Simulation summary

KThP₃O₁₀ (space group P2₁2₁2₁) was studied in DFT (r2SCAN), where its energy spacing of the two uppermost valence bands equals 0.00 eV.
RbBi₃S₅ (space group Pnma) was studied in r²SCAN+rVV10 shifted to the HSE06 gap, where its computed absorption onset relative to the band gap equals 0.21 eV, its direct absorption onset at α = 10 μm⁻¹ equals 2.60 eV, its direct optical absorption coefficient α at λ = 589 nm equals 0.20 per μm and its theoretical maximum power conversion efficiency of a 0.5 μm thick solar cell from direct absorption equals 16.6 %.